With rev-vdW-DF2, we obtain for an ordered monolayer of the thiol C6HF5S (R-SH → RS* + H*, R = pentafluorophenyl, H* on a surface anion) on clean (10-10) facet of GaN (1-molecule cell, 3.04 molecules/nm²) an average number of bonds to the surface of 1 per molecule and a d(S_mol–Ga_surf) of 2.33 Å.
With HSE06, we obtain for Be on Si's site next to N on C's site in 4H-SiC (P63mc) (4H polytype, charge 0, spin 1/2, on the hexagonal site of C and the hexagonal site of Si, about Cs symmetry, nucleus: C with 4 Si at 1.88 to 1.89 Å, 2.98 Å from the atom with the most spin) an A(¹³C) principal value (smallest in magnitude) of 4.15 MHz, an intermediate-magnitude principal value of the ¹³C hyperfine tensor of 4.46 MHz, a ¹³C hyperfine tensor eigenvalue with the largest absolute value of 16.9 MHz and a core contribution to A_iso(¹³C) of -4.47 MHz.
Calculations on polar orthorhombic (Pca21) HfO2 with Ba on 6.25% of the cation sites and Mo on 6.25% of the cation sites (stress-free, one quasi-random Hf28Ba2Mo2O64 cell, uniform polarization reversal with oxygen crossing the cation planes, through Pbcm) with r2SCAN+rVV10 yield a volume per cation site (TS) of 33.45 Å3 and a calculated band gap (at the transition state) of 1.93 eV.
With r2SCAN, we obtain for Be on In's site next to P on In's site in zinc-blende InP (F-43m) (charge 0, Cs symmetry, atom: the defect's Be, with 4 P as neighbours) (remark: further local modes may be missing) an Einstein wavenumber ν̃_E in the stiffest direction with the remaining atoms held fixed of 443 1/cm, an Einstein wavenumber along the intermediate principal axis (all other atoms fixed) of 421 1/cm and a lowest principal Einstein frequency of the atom with the rest of the lattice held fixed of 364 1/cm.
With HSE06, we obtain for the H interstitial in α-quartz GeO2 (P3_121) (μ_tot(q = 0) = 1 μB, μ_tot(q = -1) = 0 μB) (remark: one charge is never the lowest (negative U); one vibration describes it poorly; such values missed their lab check) a Huang–Rhys factor in charge state 0, starting from the geometry of charge state -1 of 140, an effective phonon frequency ħΩ for charge state 0 in the 0/-1 configuration coordinate diagram of 17 meV, a Huang–Rhys factor in charge state -1, starting from the geometry of charge state 0 of 59, an effective phonon frequency ħΩ for charge state -1 in the 0/-1 configuration coordinate diagram of 25 meV and an emission linewidth at 0 K for hole capture by the -1 charge state of 0.52 eV.
Calculations on one H atom on free-standing single-layer 1H-MoS2 with an opposite-face S divacancy of minimal separation (at the maximum of the minimum-energy path through the sheet) with r2SCAN+rVV10 yield a max. harmonic vib. freq. of the guest (frozen host) of 1826 1/cm, a 2nd highest harmonic vibrational frequency of the guest (sheet fixed) of 1746 1/cm and a 3rd highest normal-mode wavenumber of the guest with the substrate frozen, imaginary modes negative of -697 1/cm.
Calculations on a Ga atom (bonded to 4 O; 3.42 Å from the defect) at interstitial H (charge -1; as H on metal; nearest metals Ga at 1.6 Å, Ga at 2.1 Å, In at 3.1 Å, Ga at 3.3 Å and Ga at 3.4 Å) in amorphous In-Ga-Zn oxide (In:Ga:Zn = 1:4:1) with r2SCAN (remark: not checked against measurements; a learned potential made the glass; usually not the lowest form at this charge; includes a lasting rearrangement of the glass; without the cell's charged background, about 0.2 eV higher per unit of positive charge; with the core hole its sign may differ) yield an initial-state Ga 1s binding energy relative to the average for gallium in the defect-free film of 0.03 eV and a defect-induced initial-state shift in the Ga 1s binding energy of the same atom of 0.09 eV.
Calculations on an O atom (bonded to C, and to Ge of the surface; accepting an H bond from O) of intact adsorbed hexafluoroacetylacetone (enol) on clean Ge(100)-p(2×2) with buckled dimers (surface coverage 0.78 nm⁻²) with HSE06 ΔSCF on r2SCAN+rVV10 geometries (remark: its lab check passed, but had no case like this) yield an O 1s core ionization energy (relative to the vacuum level of the surface with no adsorbate, calibrated using one experimental peak) of 536.47 eV.
Calculations on an O atom (bonded to 4 In; 3.54 Å from the defect) at an O vacancy (charge +2; the missing O was bonded to 3 In; nearest metals In at 2.3 Å, In at 2.4 Å, In at 3.3 Å, In at 3.4 Å and In at 4.0 Å) in amorphous In2O3 with r2SCAN (remark: not checked against measurements; a learned potential made the glass; includes a lasting rearrangement of the glass; without the cell's charged background, about 0.2 eV higher per unit of positive charge; with the core hole its sign may differ) yield an initial-state O 1s binding energy relative to the average for oxygen in the defect-free film of 0.05 eV and a defect-induced initial-state shift in the O 1s binding energy of the same atom of -0.18 eV.
Calculations on BH3* → BH2* + H* on Mo(321) precovered with 7.2 Cl/nm² (supercell area of 1.11 nm²) with r2SCAN+rVV10//rev-vdW-DF2 (remark: the same calculation in rev-vdW-DF2 missed its lab check on clean surfaces' barriers; the layer rearranges into a higher form than its reference, and a lower one may exist; any barrier to entering the layer is left out) yield an energy of the activated complex relative to the reactant in the gas phase of -2.60 eV.
With transition-state theory on r2SCAN+rVV10, we obtain for one H2 molecule in amorphous Sc2O3 (at one cell's bottleneck, in a ring of 4 Sc and 4 O atoms, centred 1.71 Å from the nearest atom of the undisturbed glass, closest contact H to O 1.76 Å) (remark: not checked against measurements; a learned potential made the glass; for the intact gas, which may also react with the glass; uncertain by an order of magnitude or more; a real film may be far more permeable) a log_10 of the 25 °C dilute-gas permeability through that cell, expressed in mol s⁻¹ m⁻¹ Pa⁻¹ of -46.9, a log_10 of the 200 °C dilute-gas permeability through that cell, expressed in mol s⁻¹ m⁻¹ Pa⁻¹ of -34.7 and a log_10 of the 400 °C dilute-gas permeability through that cell, expressed in mol s⁻¹ m⁻¹ Pa⁻¹ of -28.5.
With DD-r2SCAN, we obtain for Mg on the Zr site neighboring Mg on the Zr site in monoclinic ZrO2 (P2_1/c) (minimum-energy configuration at every charge state) (remark: not checked against measurements) an Ω_rel for q = -2 with EF at the valence-band maximum of 1.0 Å3, a ΔV_rel (q = -2, EF = EC) of 0.4 Å3, a linear strain dependence of the formation energy under in-plane biaxial tension on (001), defect charge -2, Fermi level pinned at the valence band edge of -12 meV/% and a strain derivative of the defect formation energy under uniaxial tension along [100], charge state -2, Fermi level at the VBM of -103 meV/%.